Computed values

Compound	Symmetry	System	Theory	Remark	Result
Mn7Fe (111) surface	Fm-3m, cubic	slab: large	RPBE	relaxed again into space group I4/mmm, with a volume 12% smaller than its try's	adsorption energy of N by RPBE -1.43 eV
SmFe2Al (001) surface	Pmma, orthorhombic	-	RPBE	-	adsorption energy of N by RPBE -1.13 eV
Y4P3S	I4/mmm, tetragonal	-	RPBE	-	adsorption energy of N by RPBE 0.56 eV
Hf4Co2In3Ga2 (100) surface	P2/m, monoclinic	-	RPBE	-	adsorption energy of N by RPBE -1.16 eV
Fe5Be (010) surface	Cmmm, orthorhombic	-	RPBE	-	adsorption energy of N by RPBE -1.66 eV
Co3Ni8 (113) surface	C2/m, monoclinic	-	RPBE	-	adsorption energy of N by RPBE 0.02 eV
W5Pt3 (221) surface	Cmmm, orthorhombic	-	RPBE	-	adsorption energy of N by RPBE -2.09 eV
SrIrIn2 (100) surface	Cmcm, orthorhombic	slab: large	RPBE	-	adsorption energy of N by RPBE 0.31 eV; adsorption energy of O by RPBE -0.71 eV; adsorption energy of N less that of O by RPBE 1.03 eV